DFT results

LDA run on Mg2Cd2Zn2Se5S (C2) (remark: doubtful: it includes the strain energy of another functional's geometry) finished: energy of mixing from MgCdZnS3 and MgCdZnSe3 in the Imm2 structure = -0.042 meV/atom